Within r2SCAN+rVV10//rev-vdW-DF2, the CCHCHCHCO* fragmentation step giving CHCHCHC* + CO* on an Rh(111) slab (remark: the same calculation in rev-vdW-DF2 missed its lab check; the slab's lower magnetic state isn't used) is found to have a barrier height from the adsorbed reactant to the transition state of 0.77 eV.
Within transition-state theory on HSE06-D3(BJ)//r2SCAN+rVV10, tetrakis(dimethylamido)hafnium adsorbed on a full inhibitor layer of bis(dimethylamino)dimethylsilane (bound by SiMe2(NMe2)2 + H* → SiC4H12N* + C2H7N; 1.4 per nm²), less one molecule per cell, on Cu2O(100) model of the Cu native oxide, with 5.6 bridging OH sites per nm² (A = 1.43 nm², P = 10 Pa) (remark: not checked against measurements; with estimated vibrations) is found to have a log₁₀ of the equilibrium fractional surface coverage of the undissociated molecule at 250 °C, reactions excluded of -3.5.
Within scalar-relativistic r2SCAN, the Nb–La pair (neutral atoms, isolated) (b = 0 trajectory on the lowest electronic state found, as a function of relative translational energy) (remark: not checked against measurements) is found to have a r_min(E = 300 eV) of 0.966 Å, a r_min(E = 1000 eV) of 0.708 Å and a r_min(E = 3000 eV) of 0.510 Å.
anatase TiO2 with 1 Sc for Ti and 1 Ta for Ti in 16 formula units (lowest arrangement found, stress-free, space group Pmm2) was studied in r2SCAN+rVV10 (remark: not checked against measurements), where its oxygen character of the valence-band-edge states equals 0.97 and its fractional contribution of titanium to the conduction band edge equals 0.97.
Within r2SCAN ΔSCF on r2SCAN+rVV10 geometries, an O atom (bonded to C, and to Hf of the surface; accepting an H bond from O) of intact adsorbed hexafluoroacetylacetone (enol) on fluorinated (-111) surface of monoclinic HfO2 with 18.3 F atoms per nm² (adsorbate coverage of 0.76 per nm²) (remark: its lab check passed, but had no case like this; the surface is metastable, as it has a lower form; a bond of the surface opens) is found to have a binding energy E_b of the oxygen 1s level with respect to the vacuum level of the surface without adsorbates (calibrated to one measured line) of 539.10 eV, an O 1s core-level shift with respect to the substrate line of 1.26 eV, a ΔBE_initial(O 1s) vs. substrate peak of 0.58 eV and a relaxation contribution to the O 1s chemical shift with respect to the substrate peak of 0.68 eV.
a slab of hexagonal wurtzite AlN(0001) in contact on both sides with the (0001) surface of short-circuited ruthenium electrodes (6 cation planes thick, hcp Ru strained to fit the film, abrupt single-domain model, at the interface that the polarization points away from) was studied in r2SCAN+rVV10 (remark: not checked against measurements), where its interface distance d from the film's terminal cations to the electrode's first atomic layer equals 2.64 Å, its buckling of the interfacial electrode plane equals 0.05 Å, its areal Bader charge density of the nearer half of the electrode equals 2.91 e/nm², its mean N Bader charge (outermost N sites of the film) equals -2.08 e and its z(outermost N) − z(outermost cations) in the film (z pointing outward) equals 0.58 Å.
a pair of neutral Mn atoms in vacuum (lowest-energy spin-unrestricted solution found) was studied in scalar-relativistic r2SCAN, where its ⟨S²⟩(R = 0.2 Å) equals 0.50, its ⟨S²⟩(R = 0.25 Å) equals 0.54, its ⟨S²⟩(R = 0.3 Å) equals 0.35, its ⟨S²⟩(R = 0.35 Å) equals 0.00, its ⟨S²⟩(R = 0.4 Å) equals 0.00 and its ⟨S²⟩(R = 0.45 Å) equals 2.02.
Within r²SCAN, hydrogen interstitial in a-InGaZnO4 (model 8 (168 atoms/cell)) (remark: a learned potential made the glass; not checked against measurements; the RPA puts such levels lower in energy; the trap may ionise in a larger cell) is found to have a thermodynamic (+1/-1) level measured downwards from the conduction band minimum, with the site optimized separately for each charge state of -0.83 eV.
Within r2SCAN+rVV10, the point defect Ti_i in InP (remark: the spin is unsure; a lower state may be missing) is found to have an unpaired-spin count for q = +3 of 1, an unpaired-spin count for q = +2 of 2, an unpaired-spin count for q = +1 of 3, an on-site magnetic moment of Ti in the +3 charge state, integrated over the PAW sphere of 0.71 Bohr magnetons, an on-site magnetic moment of Ti in the +2 charge state, integrated over the PAW sphere of 1.24 Bohr magnetons and an on-site magnetic moment of Ti in the +1 charge state, integrated over the PAW sphere of 1.88 Bohr magnetons.
Within r2SCAN+rVV10, HfCl4 on amorphous Si2N2O with 1.7 NH2/nm², 3.4 OH/nm² and 3.4 NH/nm² (intact molecule, surface coverage 0.85 nm^-2) (remark: not checked against measurements; one small patch, and a learned potential made the glass; the surface is metastable, as it has a lower form) is found to have an E_ads (negative for stable adsorption) of -1.81 eV.
antipolar orthorhombic (Pbca) Hf0.5Zr0.5O2 doped with 6.25 cat.% Ga, charge-compensated by oxygen vacancies on 1.56% of the O sites (in-plane lattice fixed to the polar phase's (001) plane at -2% biaxial strain, most stable orientation of this phase, one Hf15Zr15Ga2O63 special quasirandom structure) was studied in HSE06 on r2SCAN+rVV10 geometries (remark: not checked against measurements), where its highest occupied electronic level measured from that of the polar Pca2_1 film, with energies lined up at the anions equals -0.06 eV and its CBO with respect to the polar Pca21 film, aligned at the anions equals -0.08 eV.
Within scalar-relativistic CCSD(T), the Ar–Nb pair (neutral atoms, isolated) (lowest-lying state found, measured from the free-atom dissociation limit) (remark: not checked against measurements) is found to have an interatomic potential at 0.35 Å of 3683.5 eV, an interatomic potential at 0.4 Å of 2586.1 eV, an interatomic potential at 0.45 Å of 1839.6 eV, an interatomic potential at 0.5 Å of 1350.3 eV, an interatomic potential at 0.6 Å of 787.2 eV and an interatomic potential at 0.7 Å of 489.4 eV.
An In atom (bonded to 5 O; 3.87 Å from the defect) at an O vacancy holding one H (charge +1; as H on metal; the missing O was bonded to 2 In, 1 Ga and 1 Zn; nearest metals Ga at 1.7 Å, In at 2.1 Å, In at 2.6 Å, Zn at 2.6 Å and Ga at 3.7 Å) in amorphous In-Ga-Zn oxide (In:Ga:Zn = 1:3:2) was studied in LAK on r2SCAN geometries (remark: such values missed their lab check, which had only other elements; a learned potential made the glass), where its QCC C_Q for In-115 equals -238 MHz.
Within RPBE, NiAl (CsCl-type) Σ9[1-10](221) STGB with Cl on Ni sites (1.35 at/nm² of solute) (remark: not checked against measurements; a lower structure may exist) is found to have a lowest segregation energy relative to the same kind of site in bulk NiAl (negative if bound) of -1.03 eV.
Within PBEsol + a Boltzmann size-effect model, NiAs-type NiSb (no grain boundaries, completely diffuse surface scattering, orientation average) (remark: not checked against measurements; its bulk resistivity comes from a calculation that missed its lab check) is found to have a thin-film resistivity at 295 K and 5 nm thickness of 17.9 uOhm cm, a thin-film resistivity at 295 K and 10 nm thickness of 13.4 uOhm cm, a thin-film resistivity at 295 K and 20 nm thickness of 11.0 uOhm cm and a thin-film resistivity at 295 K and 50 nm thickness of 9.50 uOhm cm.
Within PBE0-D3(BJ), the gas-phase reaction W(CO)5(PMe3) → W(CO)5 + PMe3 is found to have a reactant W-P distance to the leaving group of 2.495 Å, a summed Wiberg-Mayer bond order to the departing ligand of 0.49, a reciprocal of the compliance constant of the bond that breaks of 151 N/m, a net Bader charge on the leaving group in the reactant of 0.17 e and a non-ZPE-corrected dissociation energy to fragments in their unrelaxed geometries of 249 kJ mol⁻¹.